Simulation summary

Task: estimate the r²SCAN result for Sn2Sr6N [#164].
Answer: mean Bader effective charge QB of Sr 1.24 e, mean Bader effective charge QB of Sn -2.51 e and mean Bader effective charge QB of N -2.01 e